1T-titanium ditelluride [P3̄m1], +1% (0001) biaxial strain | PBE+D3(BJ) | out-of-plane strain ε_⊥ for the (0001) orientation: -0.635 %
ordered Sn₀.₇₅Si₀.₂₅O₂ [R3̄], -1% (0001) biaxial strain | PBEsol | out-of-plane strain ε_⊥ for the (0001) orientation: 0.527 %
h-barium titanium oxide, -1% (0001) biaxial strain | PBE | out-of-plane strain ε_⊥ for the (0001) orientation: 0.532 %
2H-gallium antimonide, +2.4% (0001) biaxial strain | PBEsol | out-of-plane strain ε_⊥ for the (0001) orientation: -1.035 %
ZrSn₄S₈Se₂ [P3m1], +1.5% (0001) biaxial strain | PBE+D3(BJ) | out-of-plane strain ε_⊥ for the (0001) orientation: -1.244 %
strontium cerate [P3m1], -2% (0001) biaxial strain | PBE | out-of-plane strain ε_⊥ for the (0001) orientation: 2.069 %
CaPbF₄ [R3̄m], -2% (0001) biaxial strain | PBEsol | out-of-plane strain ε_⊥ for the (0001) orientation: 2.193 %
lanthanum oxyselenide [P3̄m1], -2% (0001) biaxial strain | PBE | out-of-plane strain ε_⊥ for the (0001) orientation: 1.644 %
Janus SnSSe, -0.8% (0001) biaxial strain | PBE+D3(BJ) | out-of-plane strain ε_⊥ for the (0001) orientation: 0.770 %
NbWS₄ [P6̄m2], +4.5% (0001) biaxial strain | PBE+D3(BJ) | out-of-plane strain ε_⊥ for the (0001) orientation: -1.068 %
IrCu₆Al [R3̄m], -1% (0001) biaxial strain | r2SCAN | out-of-plane strain ε_⊥ for the (0001) orientation: 0.770 %
Hf₄Al₂CN [P3̄m1], +1.5% (0001) biaxial strain | PBEsol | out-of-plane strain ε_⊥ for the (0001) orientation: -1.144 %
ordered HgS₀.₅Te₀.₅ [P3m1], +0.5% (0001) biaxial strain | PBEsol | out-of-plane strain ε_⊥ for the (0001) orientation: -0.409 %
α-Si3N4 [P31c], +0.5% biaxial strain in the (0001) plane | PBE | out-of-plane strain ε_⊥ for the (0001) orientation: -0.267 %
TiPBr [P6̄m2], -0.75% (0001) biaxial strain | rVV10 | out-of-plane strain ε_⊥ for the (0001) orientation: 0.233 %
Sc₃In₃GaN₇ [R3m], +2.25% (0001) biaxial strain | PBEsol | out-of-plane strain ε_⊥ for the (0001) orientation: -1.124 %
HfSiC₂ [P6₃mc], +0.8% (0001) biaxial strain | PBEsol | out-of-plane strain ε_⊥ for the (0001) orientation: -0.754 %
PbGa₄Te₇ [P3̄m1], -1.5% (0001) biaxial strain | PBE+D3(BJ) | out-of-plane strain ε_⊥ for the (0001) orientation: 1.915 %
Cs₆OBr₄ [R3̄c], +1.6% (0001) biaxial strain | PBE | out-of-plane strain ε_⊥ for the (0001) orientation: -0.794 %
BST50 [R3m], +0.75% (0001) biaxial strain | PBEsol | out-of-plane strain ε_⊥ for the (0001) orientation: -0.309 %
La₂NP [R3̄m], +1% (0001) biaxial strain | PBE | out-of-plane strain ε_⊥ for the (0001) orientation: -0.765 %
Mg2HfGeO6 [R3], +1.5% biaxial strain in the (0001) plane | PBE | out-of-plane strain ε_⊥ for the (0001) orientation: -0.961 %
CrNbCSi [R3m], -2.4% (0001) biaxial strain | PBEsol | out-of-plane strain ε_⊥ for the (0001) orientation: 2.063 %
MnCoNi [P3m1], +3% (0001) biaxial strain | PBEsol | out-of-plane strain ε_⊥ for the (0001) orientation: -1.439 %